Calculated properties

crystal; space group; system; theory; remark; result
ordered Hf0.5Zr0.5O2; Pc, no. 7; vacancy on the oxygen sublattice complexed with a lanthanum atom occupying a zirconium lattice site, polar orthorhombic phase, Hf and Zr in alternate (001) planes, charge 0, spin 1/2, on the O site with 1 Hf and 2 Zr at a mean 2.11 Å, about C1 symmetry, nucleus: O with 2 Zr at 2.13 to 2.27 Å and 2 Hf at 2.14 to 2.17 Å, 2.17 Å from the atom with the most spin; r²SCAN on HSE06 geometries; in a test radical the isotropic part was over 25% off the all-electron value; "¹⁷O hyperfine coupling (Axx + Ayy + Azz)/3 -10.5 MHz; electron–nuclear dipolar coupling constant T for ¹⁷O (A∥ = A_iso + 2T) -1.15 MHz"
OH-terminated monoclinic ZrO2(001) (7.5 bridging OH nm⁻²); -; loss peak (mostly the O-H stretch of OH bonded to two Zr) in the infrared difference spectrum (after less before, reacting groups only, field normal to the surface, 20 cm-1 line width) of the step O-H* + SiMe3(NMe2) → O-SiMe3* + HNMe2, cell area 1.1 nm²; r²SCAN+rVV10; "such values missed their lab check in r2SCAN+rVV10; the product may have lower forms"; harmonic wavenumber 3812 1/cm
bare (0001)-oriented ruthenium surface; -; N atom (bonded to 2 C and Zr) of intact adsorbed Zr(NEtMe)4, 0.63 nm⁻² coverage; r²SCAN+rVV10; -; "internuclear distance of the nitrogen-carbon bond 1.45 Å; internuclear distance of the nitrogen-zirconium bond 2.11 Å; vertical distance above the highest heavy atom of the adsorbate-free surface 4.6 Å"
LiNbO3-type lithium tantalate; -; gold atom occupying a lithium lattice site; DFT (r2SCAN); the spin is unsure; "no. of unpaired electrons for defect charge +4 0.0; no. of unpaired electrons for defect charge +3 1; no. of unpaired electrons for defect charge 0 0.0; Au site-projected magnetic moment inside the PAW augmentation sphere, defect charge +3 0.37 Bohr magnetons"